Calculated properties

We ran r²SCAN+rVV10 with HSE06 band edges on the Ag(111) (Fm-3m)/Mg3Nb6O11(0001) (P-3m1) contact (remark: this method failed a lab check: a barrier's change between two metals on one substrate) and found that its ΦBn is 0.781 eV and its ΦBp is 0.401 eV. When the ZrB2(10-11) (P6/mmm)/Cu3TaS4(110) (P-43m) contact is calculated with r²SCAN+rVV10 with HSE06 band edges (remark: this method failed a lab check: a barrier's change between two metals on one substrate), the ΦBn is 1.45 eV and the ΦBp is 1.40 eV. We ran r²SCAN+rVV10 with HSE06 band edges on Fm-3m ThN(111) on Cc Ga2S3(010) (remark: this method failed a lab check: a barrier's change between two metals on one substrate) and found that its ΦBn is 1.56 eV and its ΦBp is 1.41 eV. We ran r²SCAN+rVV10 with HSE06 band edges on AgCu2PS4(010) (Pmn21) covered by GeSe(100) (Pnma) and found that its valence band lineup (film measured from the substrate) is 0.945 eV and its conduction band lineup (film measured from the substrate) is -0.218 eV.